* tetragonal Sr2MnO2Cl2 (I4/mmm), -1.6% uniaxial strain along [001]: HSE06 net magnetic moment μ 0.7 Bohr magnetons per atom
* triclinic SrCu2SiS3Se (P1): HSE06 computed energy gap 2.6 eV
* ZrNbCSn (P-3m1): PBEsol+DMFT computed energy gap 0.0 eV
* rhombohedral scandium gallium aluminum nitride Sc4GaAl3N8 (R3m): r²SCAN (remark: without LO-TO splitting) ω_max(Γ) 761 1/cm
* monoclinic Ag2Al2STe2Se (C2): PET-OMAD-S (machine-learned potential) cell volume per atom 26 Å3/atom
* trigonal PbRuTeO6 (P312), at 2.5 GPa: MACE-MPA-0 (machine-learned potential) frequency of the lowest Γ-point optical mode (negative values denote imaginary frequencies) 76.35 1/cm
* trigonal HfTiSe2Te2 (P3m1), +2% biaxial strain in the (0001) plane: r2SCAN-L computed energy gap 0.0 eV
* tetragonal Nb2FeNiSn2 intermetallic (I-42d): HSE06 computed Eg^dir 1.211 eV
* monoclinic strontium calcium nitride SrCaN4 (C2), -1% uniaxial strain along [010]: LAK computed energy gap 0.0 eV
* CdZn7Se2Te6 (Pmm2): r²SCAN cell volume per atom 28 Å3/atom
* triclinic InAsS3Se (P1): SevenNet-l3i5 (machine-learned potential) frequency of the lowest Γ-point optical mode (negative values denote imaginary frequencies) 53.87 1/cm
* Ca2AuPd (P4/mmm): BLYP bulk modulus K 53 GPa